{"compound": "4H-silicon carbide", "space_group": "No. 186", "system": "Fe-for-C substitution (Fe_{C}), 4H, Fe_C(k), q = +2, 2 unpaired spins, relaxed off-center, no phonon–carrier scattering, n_def = 1×10²⁰ cm⁻³, orientational average", "method": "PBEsol (partly with r2SCAN force constants) + T-matrix and Boltzmann transport", "remark": "the same calculation in r2SCAN missed its lab check on dopants that give free carriers; the defect's scattering is probably a little low; leaves out scattering by the defect's spin or reorientation; may not be converged in the phonon mesh; from a small supercell, whose images affect the defect strongly; rough, as it relaxed to another structure than r2SCAN's; that move may be an artifact of one k-point; sensitive to a small gap between the defect's levels", "lattice thermal conductivity κL at 300 K including only the force-constant perturbation of the defect [W/m-K]": 132}